compound	case	functional	remark	result
pristine Ru(0001) slab	band of the C-H stretch of CH3 bonded to N (the higher in wavenumber of 2 such; 2 modes per cell) at the reacting site before the step NMe2* → MeN=CH2* + H* (earlier: NMe2 is adsorbed alone), in-plane cell area of 1.0 nm²	rev-vdW-DF2	-	mean length of the bonds involved in the stretch 1.108 Å
amorphous InGaZnO4 with 6.9 OH/nm²	band of the O-H stretch of OH bonded to Ga (one mode per cell) at the reacting site after the step O-SiH2(NEt2)* + H2O → O-SiH2(OH)* + HNEt2 (earlier: SiH2(NEt2)2 binds at O-H and loses NEt2 as HNEt2), in-plane cell area of 1.2 nm²	r2SCAN+rVV10	one small patch, and a learned potential made the glass; the product may have lower forms	mean length of the bonds involved in the stretch 0.963 Å; Cartesian interatomic force constant along the bond 49.8 eV/Å²
α-cristobalite SiO2(101) with 4.9 single silanols per nm²	band of the Si-O stretch of OH bonded to Si (the higher in wavenumber of 2 such; one mode per cell) at the reacting site after the step O-H* + HfCp(NMe2)3 → O-Hf(C5H5)(NMe2)2* + HNMe2, 1.6 nm² cell	r2SCAN+rVV10	the product may have lower forms	mean length of the bonds involved in the stretch 1.609 Å; Cartesian interatomic force constant along the bond 27.8 eV/Å²; contribution of the assigned motion to the band 76 %
(OH + H)/AlN(10-10) at full coverage (one OH atop each surface Al, one H atop each surface N)	band of the symmetric Hf-N stretch of N bonded to two C and Hf (mixed with the rock of CH3 bonded to N; symmetric N-C stretch of CH3 bonded to N; one mode per cell) at the reacting site after the step O-H* + Hf(NMe2)4 → O-Hf(NMe2)3* + HNMe2, in-plane cell area of 0.9 nm²	rev-vdW-DF2	the product may have lower forms	mean length of the bonds involved in the stretch 2.064 Å
pristine Ir(111) slab	band of the antisymmetric C-H stretch of CH2 bonded to two C (2 modes per cell) at the reacting site after the step Ru(EtCp)2 → C14H17Ru* + H* (Ru(EtCp)2 dissociates at a C-H bond of an ethyl's CH3), in-plane cell area of 1.0 nm²	PBEsol	the product may have lower forms	mean length of the bonds involved in the stretch 1.109 Å
β-Si3N4(0001) (NH2: 6.0 nm⁻², NH: 6.0 nm⁻²)	band of the symmetric Si-N stretch of NH bonded to two Si (mixed with the symmetric Si-C stretch of CH3 bonded to Si; rock of CH3 bonded to Si; one mode per cell) at the reacting site after the step N-H* + SiMe2(NMe2)2 → N-SiMe2(NMe2)* + HNMe2, in-plane cell area of 1.5 nm²	PBEsol	the product may have lower forms	mean length of the bonds involved in the stretch 1.727 Å
bare (010) facet of β-phase Ga2O3	band of the symmetric Mo-O stretch of O bonded to Ga and Mo (mixed with the Ga-O stretch of O bonded to Ga and Mo; one mode per cell) at the reacting site after the step MoO2Cl2 → MoO2Cl* + Cl*, in-plane cell area of 1.4 nm²	r2SCAN+rVV10	other bonds also changed, which the equation doesn't show; the product may have lower forms	mean length of the bonds involved in the stretch 1.799 Å; Cartesian interatomic force constant along the bond 28.7 eV/Å²; contribution of the assigned motion to the band 77 %
hydroxylated α-Al2O3(0001) slab bearing 15.3 bridging OH per square nanometer of surface	band of the O-H stretch of hydrogen-bonded OH bonded to two Al and Ru (the lower in wavenumber of 2 such; one mode per cell) at the reacting site after the step O-H* + Ru(EtCp)2 → O-Ru(EtCp)* + EtCpH, in-plane cell area of 1.4 nm²	r2SCAN+rVV10	the product may have lower forms	mean length of the bonds involved in the stretch 0.978 Å; Cartesian interatomic force constant along the bond 41.9 eV/Å²; HB length (H...O) 2.03 Å
bare monoclinic HfO2(-111)	band of the antisymmetric Hf-O stretch of O bonded to two Hf (one mode per cell) at the reacting site after the step HfCl3* → HfCl2* + Cl* (earlier: HfCl4 dissociates at its bond to Cl), 1.3 nm² cell	PBEsol	the product may have lower forms	mean length of the bonds involved in the stretch 1.939 Å
pristine Al(111) slab	band of the Al-Si stretch of Si bonded to Al and three C (mixed with the motion of the slab's own bonds; 2 modes per cell) at the reacting site before the step SiMe3* → SiMe2* + Me* (earlier: SiMe3(NMe2) dissociates at its bond to NMe2), in-plane cell area of 1.1 nm²	rev-vdW-DF2	-	mean length of the bonds involved in the stretch 2.520 Å
clean Si(001)-2×1	band of the symmetric Ge-H stretch of GeH2 bonded to Ge (one mode per cell) at the reacting site after the step Ge2H6(g) → Ge2H5* + H* (at neighbouring atoms of two dimers in one row (bare Si and bare Ge)), 2.4 nm² cell	rev-vdW-DF2	the product may have lower forms	mean length of the bonds involved in the stretch 1.539 Å
pristine W(110) slab	band of the C-C stretch of CH3 bonded to C (mixed with the C-C stretch of C bonded to three C and Ru; the lower in wavenumber of 2 such; one mode per cell) at the reacting site after the step Ru(dmbd)(CO)3 → Ru(dmbd)(CO)2* + CO* (dmbd = 2,3-dimethylbutadiene), in-plane cell area of 1.1 nm²	r2SCAN+rVV10	the product may have lower forms	mean length of the bonds involved in the stretch 1.498 Å; Cartesian interatomic force constant along the bond 20.3 eV/Å²; contribution of the assigned motion to the band 46 %
Mo(110) covered by half a monolayer of O in 3-fold hollow sites with (2×1) periodicity	band of the antisymmetric C-H stretch of CH3 bonded to N (3 modes per cell) at the reacting site after the step SiMe3(NMe2) → SiMe3* + NMe2*, in-plane cell area of 1.1 nm²	rev-vdW-DF2	the product may have lower forms	mean length of the bonds involved in the stretch 1.105 Å